PET-OMAD-S (machine-learned potential) gives rock-salt VC (Fm-3m) a longitudinal speed of sound in a polycrystal of 9.316 km/s, a transverse speed of sound in a polycrystal of 5.441 km/s and an elastic Debye temperature of 872.9 K.
r2SCAN predicts that Ge3Si (P-4m2, #115) ((001)-plane biaxial strain: +3%) has an energy relative to the unstrained cell of 17.70 meV/atom and a mean in-plane stress, positive in tension of 4.170 GPa.